First-principles data

## AgSbHf2O6 [R3], cell parameters taken from AgSbTi2O6
optB88-vdW results
calculated smallest direct gap: 2.473 eV

## Mo3Ni [Pm-3m]
PET-OMat-S (machine-learned potential) results
remark: without LO-TO splitting
highest zone-center phonon: 246 cm-1

## MgZnSe2 [Pmn21]
DFT (LDA) results
electron effective mass: 0.13 m_e

## AuBi3 [P4/mmm], at p = 2 GPa
WC results
calculated band gap: 0.00 eV